{"formula": "Lu4O5Se", "sg": "#164", "xc": "r²SCAN+rVV10", "ΔE_f [eV/atom]": -3.61}
{"formula": "TaLiF6", "sg": "#148", "xc": "r²SCAN", "ΔE_f [eV/atom]": -3.49}